Calculated properties

With r2SCAN, we obtain for intermetallic Fe3Ga4 [No. 12] an electrons per atom (filled shells, Fe 3d) of 6.8, a band centre from the Fermi level (filled shells, Fe 3d) of -2.62 eV, an electrons per atom (filled shells, Ga 4s) of 1.1, a band centre from the Fermi level (filled shells, Ga 4s) of -6.79 eV, an electrons per atom (filled shells, Ga 4p) of 2.3 and a band centre from the Fermi level (filled shells, Ga 4p) of -4.11 eV.
Calculations on NaFeN (sodium iron nitride) [No. 14] with r2SCAN yield an electrons per atom (filled shells, Fe 3d) of 6.4, a band centre from the valence band top (filled shells, Fe 3d) of -2.83 eV, an electrons per atom (filled shells, N 2p) of 4.5 and a band centre from the valence band top (filled shells, N 2p) of -3.93 eV.
Calculations on Sr3CaGe2 (strontium calcium germanide) [No. 72] with r2SCAN yield an electrons per atom (filled shells, Ge 4s) of 1.7, a band centre from the valence band top (filled shells, Ge 4s) of -7.22 eV, an electrons per atom (filled shells, Ge 4p) of 4.4 and a band centre from the valence band top (filled shells, Ge 4p) of -0.91 eV.
With r2SCAN, we obtain for FeRh4Ge2 (iron rhodium germanide) [No. 166] an electrons per atom (filled shells, Ge 4p) of 2.8 and a band centre from the Fermi level (filled shells, Ge 4p) of -4.39 eV.
Calculations on YbAgSe2 (ytterbium silver selenide) [No. 19] with r2SCAN+rVV10 yield an electrons per atom (filled shells, Ag 4d) of 9.8, a band centre from the Fermi level (filled shells, Ag 4d) of -3.54 eV, an electrons per atom (filled shells, Yb 5d) of 1.9, an electrons per atom (filled shells, Yb 4f) of 13.4, a band centre from the Fermi level (filled shells, Yb 4f) of -1.28 eV and an electrons per atom (filled shells, Se 4p) of 4.7.
Calculations on Pb3SnBr6Cl2 [C2/m] with r2SCAN+rVV10 yield an electrons per atom (filled shells, Br 4p) of 5.4, a band centre from the valence band top (filled shells, Br 4p) of -2.27 eV, an electrons per atom (filled shells, Cl 3p) of 5.5 and a band centre from the valence band top (filled shells, Cl 3p) of -2.69 eV.
Calculations on Fe(SeO4)F [C2/c] with r2SCAN+U yield an electrons per atom (filled shells, Fe 3d) of 5.6, a band centre from the valence band top (filled shells, Fe 3d) of -5.59 eV, an electrons per atom (filled shells, Se 4p) of 1.4, a band centre from the valence band top (filled shells, Se 4p) of -5.45 eV, an electrons per atom (filled shells, O 2p) of 4.9 and a band centre from the valence band top (filled shells, O 2p) of -2.31 eV.
With r2SCAN, we obtain for Cr4GaGeN2 [No. 187] an electrons per atom (filled shells, Ge 4s) of 1.4, a band centre from the Fermi level (filled shells, Ge 4s) of -9.39 eV, an electrons per atom (filled shells, Ge 4p) of 2.8, a band centre from the Fermi level (filled shells, Ge 4p) of -4.18 eV, an electrons per atom (filled shells, N 2p) of 4.2 and a band centre from the Fermi level (filled shells, N 2p) of -5.78 eV.
With r2SCAN, we obtain for Y3Mg3PdCuZn [No. 174] an electrons per atom (filled shells, Zn 3d) of 9.9 and a band centre from the Fermi level (filled shells, Zn 3d) of -7.20 eV.
With r2SCAN+rVV10, we obtain for C9H11N3O4 [No. 4] an electrons per atom (filled shells, N 2p) of 3.8 and a band centre from the valence band top (filled shells, N 2p) of -6.07 eV.
With r2SCAN, we obtain for Sr2RhTeO6 [No. 12] an electrons per atom (filled shells, O 2p) of 5.1 and a band centre from the valence band top (filled shells, O 2p) of -3.83 eV.
Calculations on CsReCl6 (cesium rhenium chloride) [No. 15] with r2SCAN+rVV10 yield an electrons per atom (filled shells, Cs 5p) of 6.0, a band centre from the Fermi level (filled shells, Cs 5p) of -6.89 eV, an electrons per atom (filled shells, Re 5d) of 4.8, a band centre from the Fermi level (filled shells, Re 5d) of -3.82 eV, an electrons per atom (filled shells, Cl 3p) of 5.3 and a band centre from the Fermi level (filled shells, Cl 3p) of -2.77 eV.
With r2SCAN, we obtain for Ta5B2As [No. 140] an electrons per atom (filled shells, Ta 5d) of 4.0, a band centre from the Fermi level (filled shells, Ta 5d) of -3.00 eV, an electrons per atom (filled shells, B 2p) of 2.6, a band centre from the Fermi level (filled shells, B 2p) of -4.01 eV, an electrons per atom (filled shells, As 4s) of 1.4 and a band centre from the Fermi level (filled shells, As 4s) of -13.35 eV.
With r2SCAN, we obtain for intermetallic La5Al [No. 65] an electrons per atom (filled shells, La 5d) of 2.3, a band centre from the Fermi level (filled shells, La 5d) of -0.98 eV, an electrons per atom (filled shells, La 4f) of 0.1, a band centre from the Fermi level (filled shells, La 4f) of -0.64 eV, an electrons per atom (filled shells, Al 3p) of 2.0 and a band centre from the Fermi level (filled shells, Al 3p) of -1.26 eV.
Calculations on Ba3Pd2ScO9 (barium palladium scandium oxide) [No. 164] with r2SCAN yield an electrons per atom (filled shells, O 2p) of 5.0 and a band centre from the Fermi level (filled shells, O 2p) of -2.14 eV.
With r2SCAN, we obtain for intermetallic La2AgZn3In4 [No. 115] an electrons per atom (filled shells, La 5d) of 2.3, a band centre from the Fermi level (filled shells, La 5d) of -1.89 eV, an electrons per atom (filled shells, La 4f) of 0.1, a band centre from the Fermi level (filled shells, La 4f) of -1.31 eV, an electrons per atom (filled shells, Ag 4d) of 9.7 and a band centre from the Fermi level (filled shells, Ag 4d) of -5.06 eV.
Calculations on intermetallic CaSc2Zn6 [No. 191] with r2SCAN yield an electrons per atom (filled shells, Sc 3d) of 2.2, a band centre from the Fermi level (filled shells, Sc 3d) of -1.55 eV, an electrons per atom (filled shells, Zn 3d) of 10 and a band centre from the Fermi level (filled shells, Zn 3d) of -7.25 eV.
With r2SCAN, we obtain for intermetallic Y2PtGa8 [No. 123] an electrons per atom (filled shells, Y 4d) of 2.4, a band centre from the Fermi level (filled shells, Y 4d) of -2.94 eV, an electrons per atom (filled shells, Pt 5d) of 8.9, a band centre from the Fermi level (filled shells, Pt 5d) of -4.66 eV, an electrons per atom (filled shells, Ga 4s) of 1.1 and a band centre from the Fermi level (filled shells, Ga 4s) of -6.47 eV.
Calculations on Hf3ZrN (hafnium zirconium nitride) [No. 221] with r2SCAN yield an electrons per atom (filled shells, Hf 5d) of 2.8, a band centre from the Fermi level (filled shells, Hf 5d) of -1.79 eV, an electrons per atom (filled shells, Zr 4d) of 3.1, a band centre from the Fermi level (filled shells, Zr 4d) of -1.14 eV, an electrons per atom (filled shells, N 2p) of 4.1 and a band centre from the Fermi level (filled shells, N 2p) of -4.84 eV.
With r2SCAN+U, we obtain for Cs4Pb3PuBr12 [C2/m] an electrons per atom (filled shells, Pu 6d) of 1.1, a band centre from the Fermi level (filled shells, Pu 6d) of -5.23 eV, an electrons per atom (filled shells, Pu 5f) of 6.0, a band centre from the Fermi level (filled shells, Pu 5f) of -0.53 eV, an electrons per atom (filled shells, Br 4p) of 5.5 and a band centre from the Fermi level (filled shells, Br 4p) of -4.80 eV.
Calculations on TlPbCrCl6 (thallium lead chromium chloride) [No. 149] with r2SCAN+U+rVV10 yield an electrons per atom (filled shells, Tl 6s) of 2.0, a band centre from the valence band top (filled shells, Tl 6s) of -2.99 eV, an electrons per atom (filled shells, Tl 6p) of 0.7, an electrons per atom (filled shells, Pb 6s) of 2.0, a band centre from the valence band top (filled shells, Pb 6s) of -6.01 eV and an electrons per atom (filled shells, Pb 6p) of 1.2.
Calculations on RbMgSnTe3 [P21/m] with r2SCAN+rVV10 yield an electrons per atom (filled shells, Rb 4p) of 6.0, a band centre from the Fermi level (filled shells, Rb 4p) of -11.67 eV, an electrons per atom (filled shells, Sn 5s) of 1.7, a band centre from the Fermi level (filled shells, Sn 5s) of -6.54 eV, an electrons per atom (filled shells, Sn 5p) of 2.1 and an electrons per atom (filled shells, Te 5s) of 1.8.
With r2SCAN, we obtain for CuAu5Bi [P4/mmm] an electrons per atom (filled shells, Cu 3d) of 9.8, a band centre from the Fermi level (filled shells, Cu 3d) of -2.26 eV, an electrons per atom (filled shells, Au 5d) of 9.7, a band centre from the Fermi level (filled shells, Au 5d) of -4.51 eV, an electrons per atom (filled shells, Bi 6s) of 1.9 and a band centre from the Fermi level (filled shells, Bi 6s) of -11.01 eV.
With r2SCAN, we obtain for Sc2CoRu5B2 (scandium cobalt ruthenium boride) [No. 127] an electrons per atom (filled shells, B 2p) of 2.4 and a band centre from the Fermi level (filled shells, B 2p) of -3.97 eV.